Calculated properties

formula & space group & system & theory & remark & result \\
\hline
rutile germanium oxide & P42/mnm, No. 136 & defect pair of nitrogen incorporated on the oxygen sublattice and gallium incorporated on the germanium sublattice (N_O–Ga_Ge), ground-state structure at each charge state q & HSE06 hybrid DFT & depends on the cell's size; not checked against measurements & E_f(strained) − E_f(unstrained) for q = +4 at EF = E_VBM, hydrostatic ΔV/V0 = -1.5% 404 meV; E_f(strained) − E_f(unstrained) for q = +4 at EF = E_VBM, hydrostatic ΔV/V0 = +1.5% -419 meV; strain-induced shift in formation energy under -2% in-plane biaxial strain on (001), q = +4, EF = E_VBM 715 meV; strain-induced shift in formation energy under +2% in-plane biaxial strain on (001), q = +4, EF = E_VBM -936 meV; formation energy at -1% strain under [100] uniaxial stress relative to the unstrained crystal, charge state +4, energetically most favourable orientation, Fermi level at the valence band maximum 10 meV; formation energy at +1% strain under [100] uniaxial stress relative to the unstrained crystal, charge state +4, energetically most favourable orientation, Fermi level at the valence band maximum -212 meV \\
monoclinic HfO2 & P21/c & In on Hf's site next to Ti on Hf's site, in its lowest form at each charge & HSE06 hybrid DFT & the pair may not be bound; the supercell may bias an open shell's anisotropy; not checked against measurements & E_f(strained) − E_f(unstrained) for q = -3 at EF = E_VBM, hydrostatic ΔV/V0 = -1.5% 184 meV; E_f(strained) − E_f(unstrained) for q = -3 at EF = E_VBM, hydrostatic ΔV/V0 = +1.5% -142 meV; strain-induced shift in formation energy under -2% in-plane biaxial strain on (001), q = -3, EF = E_VBM 438 meV; strain-induced shift in formation energy under +2% in-plane biaxial strain on (001), q = -3, EF = E_VBM -382 meV; formation energy relative to the unstrained crystal at -1% strain under [100] uniaxial stress, charge -3, Fermi energy at the valence band edge 164 meV; formation energy relative to the unstrained crystal at +1% strain under [100] uniaxial stress, charge -3, Fermi energy at the valence band edge -164 meV \\